First-principles data

DFT-PBEsol run on PdPt2Ge4 [R-3m] finished: single-crystal elastic constant C33 = 270.7 GPa, single-crystal elastic constant C44 = 31.88 GPa, polycrystalline Poisson's ratio ν (Hill average) = 0.394, polycrystalline longitudinal sound velocity = 4.130 km s⁻¹, transverse sound velocity vt of the polycrystalline aggregate = 1.726 km s⁻¹, Debye temperature from elastic constants = 224.4 K
DFT-HSE06 run on (100)-oriented GaNi2Pt surface [I-4m2], 3.7 Å thick finished: calculated energy gap = 0.0 eV
DFT-PBEsol run on Co2MnAs2 [P-3m1] finished: V/N = 13 Å^3/atom
DFT-PBEsol run on Zr3Hf3CN3 [Cm], Ta_Hf defect (next to 3 N), 1 out of 9 finished: substitutional energy = 0.6 eV